Calculated properties

La2Rh in Pnnm, #58 was studied in PBEsol, where its ΔE_f equals -0.46 eV per atom.
Within MS-PBEl, Li2Nb2Se3S in P3m1 is found to have a ΔE_f of -1.14 eV per atom.
Within PBEsol, YRh2B2C in I4/mmm, #139 is found to have a ΔE_f of -0.63 eV per atom.
Within PBEsol, Au2B2STe2Se in C2, #5 is found to have a ΔE_f of 0.10 eV per atom.
LiZn3 in P63/mmc, #194 was studied in PET-MAD-S 1.6 (machine-learned potential), where its ΔE_f equals -0.19 eV per atom.
Zn2Ag2Al in I4/mmm, #139 was studied in LDA+SOC (remark: doubtful: it includes the strain energy of another functional's geometry), where its ΔE_f equals 0.00 eV per atom.
Y4GaSi3 in Cm, #8 was studied in HSE06, where its ΔE_f equals -0.91 eV per atom.
Within r2SCAN+D3(BJ), Ca3Zn in P-6m2, #187 is found to have a ΔE_f of 0.01 eV per atom.
Within HSE06, Zr2BTe in R-3m is found to have a ΔE_f of -0.91 eV per atom.
Rb2SrCdAs2 in P-4m2, #115 was studied in r2SCAN, where its ΔE_f equals -0.78 eV per atom.
Al2NP in R3m was studied in N12, where its ΔE_f equals -0.54 eV per atom.
Within PBEsol, TaMoIr2 in Cmmm, #65 is found to have a ΔE_f of -0.45 eV per atom.
HgIn4As4O in R3m, #160 was studied in HSE06, where its ΔE_f equals -0.32 eV per atom.
Zn2SiO4 in I-42m was studied in LDA (remark: doubtful: it includes the strain energy of another functional's geometry), where its ΔE_f equals -2.27 eV per atom. Experimentally, Zn2SiO4 (R-3) has a formation enthalpy of -1636.7 kJ/mol (298 K).
Within PBEsol, Sr3MgO4 in Cmmm, #65 is found to have a ΔE_f of -2.64 eV per atom.
V2WMoSi4 in Pmm2, #25 was studied in HSE06 (remark: doubtful: it relaxed to a cell whose proportions differ from the given one's by over 8%), where its ΔE_f equals -0.25 eV per atom.
Ti4C3 in R3m, #160 was studied in PET-OMat-S (machine-learned potential), where its ΔE_f equals -0.77 eV per atom.
Within TM, TiNi4Cu in F-43m, #216 is found to have a ΔE_f of -0.23 eV per atom.
Within MACE-MPA-0 (machine-learned potential), Mg3InGe8 in R-3m, #166 is found to have a ΔE_f of 0.01 eV per atom.
Within RPA@r2SCAN, Ta2VPt in P4/mmm, #123 is found to have a ΔE_f of -0.32 eV per atom.
MgAgGaTe3 in Cm was studied in SCAN (remark: doubtful: it includes the strain energy of another functional's geometry), where its ΔE_f equals -0.48 eV per atom.
Within LDA, BaBi2S4 in Cmcm (remark: doubtful: it includes the strain energy of another functional's geometry) is found to have a ΔE_f of -1.00 eV per atom.
Na2Ag2Cl3Br in P4/mmm was studied in AM05, where its ΔE_f equals -1.00 eV per atom.
SrInP in P3m1, #156 was studied in r2SCAN, where its ΔE_f equals -0.83 eV per atom.
Within AM05, K2MgGeSe4 in I-42m (remark: doubtful: it includes the strain energy of another functional's geometry) is found to have a ΔE_f of -0.94 eV per atom.
Within MS0, CoCuAl2 in Cmme, #67 is found to have a ΔE_f of -0.43 eV per atom.
Within PBEsol, MnFeNiGa in F-43m is found to have a ΔE_f of -0.18 eV per atom.
TiNi2B2 in I4/mmm, #139 was studied in SevenNet-l3i5 (machine-learned potential), where its ΔE_f equals -0.68 eV per atom.
Within r2SCAN+SOC, Cs2AgAs in Cmcm, #63 is found to have a ΔE_f of -0.49 eV per atom.
Within LDA, Ga3AlAs2Sb2 in P3m1, #156 is found to have a ΔE_f of -0.24 eV per atom.
Within r2SCAN, Na5H3F2 in C2/m, #12 is found to have a ΔE_f of -1.35 eV per atom.
MgCuZn in I4mm, #107 was studied in HSE06 (remark: doubtful: it includes the strain energy of another functional's geometry), where its ΔE_f equals -0.10 eV per atom.